AlTeI (space group Pnnm) by r2SCAN+rVV10 -> crystal density 4.33 g/cc, energy above the convex hull of competing phases 6 meV/atom, cohesive energy (E_coh) 3.21 eV per atom
Co2AuTe4 (space group Fd-3m) by r2SCAN+rVV10 -> crystal density 8.56 g/cc, energy above the convex hull of competing phases 13 meV/atom, cohesive energy (E_coh) 3.55 eV per atom, electronic DOS g(EF) 0.31 per eV per atom
Ba3Lu4O9 (space group R3) by r2SCAN -> crystal density 8.07 g/cc, energy above the convex hull of competing phases -12 meV/atom, cohesive energy (E_coh) 6.55 eV per atom
Ca3Al2P4 (space group C2/c) by r2SCAN+rVV10 -> crystal density 2.49 g/cc, energy above the convex hull of competing phases -35 meV/atom, cohesive energy (E_coh) 4.34 eV per atom; vs lab value: density 2.474 g/cm³ (monoclinic, 200 K, calculated from X-ray cell)
Sc4HfN5 (space group Immm) by r2SCAN -> crystal density 6.25 g/cc, energy above the convex hull of competing phases 6 meV/atom, cohesive energy (E_coh) 6.83 eV per atom, electronic DOS g(EF) 0.13 per eV per atom
Sc5N4 (space group R-3m) by r2SCAN -> crystal density 4.01 g/cc, energy above the convex hull of competing phases 16 meV/atom, cohesive energy (E_coh) 6.30 eV per atom, electronic DOS g(EF) 0.28 per eV per atom
Rb2PbO2 (space group P-1) by r2SCAN+rVV10 -> crystal density 5.59 g/cc, energy above the convex hull of competing phases -12 meV/atom, cohesive energy (E_coh) 3.50 eV per atom
Na4BaBi2 (space group R-3m) by r2SCAN+rVV10 -> crystal density 4.71 g/cc, energy above the convex hull of competing phases 13 meV/atom, cohesive energy (E_coh) 2.38 eV per atom